{"compound": "amorphous 1:2:1 indium-gallium-zinc oxide", "system": "O atom (of a hydroxyl; neighbours In at 2.20 Å (which has 5 O), In at 2.20 Å (6 O), Ga at 2.29 Å (5 O); H at 0.994 Å; 0.99 Å from the defect) at interstitial H (charge -1; as a hydroxyl; nearest metals In at 2.6 Å, In at 2.6 Å, Ga at 2.7 Å, Ga at 2.8 Å and Ga at 3.0 Å)", "method": "HSE06 ΔSCF on r2SCAN geometries", "remark": "a learned potential made the glass; metals trap two of the electrons, and in HSE06 such forms are almost never as stable as charge +1; includes a lasting rearrangement of the glass; without the cell's charged background, about 0.2 eV higher per unit of positive charge", "core-level O 1s binding-energy shift (relative to its element's mean in the defect-free film) [eV]": 0.82}
{"compound": "SiMe3(NMe2) adsorbed on fluorinated hexagonal La2O3(0001), with 15.0 F per nm²", "system": "associative (non-dissociative) adsorption at 0.83 nm⁻²", "method": "rev-vdW-DF2//r2SCAN+rVV10", "remark": "not checked against measurements; one of several forms of this termination; the surface is metastable, as it has a lower form", "adsorption energy (negative if bound) [eV]": -1.01}
{"compound": "ScAl7N8", "space_group": "Cm", "system": "Sr atom occupying an Al lattice site, alloy with ordered site occupancy, 2a crystallographic site with 4 adjacent nitrogen atoms, 1.91 Å away on average", "method": "HSE06 hybrid DFT", "remark": "not checked against measurements", "zero phonon line (electron capture at charge 0) [eV]": 4.06, "relaxation energy (electron capture at charge 0) [eV]": 0.73, "mean phonon energy (electron capture at charge 0) [meV]": 73, "lower bound on the Huang Rhys factor (electron capture at charge 0)": 10.1, "classical barrier to nonradiative capture (electron capture at charge 0) [eV]": 3.76, "emission peak if radiative (electron capture at charge 0) [eV]": 3.32}
{"compound": "SiH3SiHSiH3* decomposition to SiH3SiH* and SiH3* over the Si-terminated (210) facet of TiSi (lattice parameters ordered b < c < a)", "method": "harmonic transition-state theory on optB88-vdW//rev-vdW-DF2", "remark": "the same calculation in rev-vdW-DF2 missed its lab check on barriers; an adsorbate has partly split", "log10 of the forward rate constant in s⁻¹ (200 °C)": 7.7, "log10 of the forward rate constant in s⁻¹ (300 °C)": 8.6, "log10 of the forward rate constant in s⁻¹ (400 °C)": 9.2}